First-principles data

Formula  Symmetry  Case  Theory  Remark  Result
monoclinic Ta$_{6}$CN$_{2}$  C2/m, no. 12  (001) in-plane biaxial strain of +1.2%  DFT (PBEsol)  -  density of states within about 0.2 eV of the Fermi energy 0.389 states/eV per atom; elastic strain energy 4.192 meV atom⁻¹; mean in-plane stress (negative in compression) 4.552 GPa
tetragonal Al$_{2}$Cu$_{2}$Li  P4/nmm, no. 129  -  r2SCAN meta-GGA  doubtful  density of states within about 0.2 eV of the Fermi energy 0.383 states/eV per atom
monoclinic Al$_{4}$Se$_{3}$Te$_{3}$  P2/m, no. 10  -  PBE+D3(BJ)  -  density of states within about 0.2 eV of the Fermi energy 0.182 states/eV per atom
trigonal SnPt$_{2}$Te$_{6}$  P$\bar{3}$m1, no. 164  -2% uniaxial strain parallel to [1$\bar{1}$00]  PBE+D3(BJ)-ATM  -  density of states within about 0.2 eV of the Fermi energy 0.473 states/eV per atom; elastic strain energy 2.427 meV atom⁻¹; uniaxial tensile stress (negative in compression) -1.417 GPa